Computed values

According to DFT (PBEsol), Nb3Ti3Ge2Si (P-62m, hexagonal) has a DOS near EF (about ±0.2 eV) of 0.767 states/eV per atom, a Voigt–Reuss–Hill shear modulus of 89.41 GPa, a Hill Young's modulus EH of 229.3 GPa, a c11 of 289.4 GPa, a c12 of 118.0 GPa and a c13 of 128.6 GPa.

According to r2SCAN meta-GGA, TiPt2Cu (I4/mmm, tetragonal) has a DOS near EF (about ±0.2 eV) of 0.420 states/eV per atom and a mean carrier speed at the Fermi energy of 5.100 10⁵ m/s.